Computed values

- clean W(110), surface W atom (bonded to 10 W, and to 2 N of the adsorbate; level with the adsorbate-free surface's top heavy atom; one of 2 alike) beside reacted N2O (split into N2 (on W) and O (on W)), surface coverage 0.88 nm⁻²: PBEsol ΔSCF on r2SCAN+rVV10 geometries (remark: its lab check passed, but had no case like this; other products may be lower) binding energy of the W 4f7/2 photoemission line (zero at the Fermi level, calibrated using one measured line) 31.46 eV, W 4f7/2 BE shift from the substrate signal 0.06 eV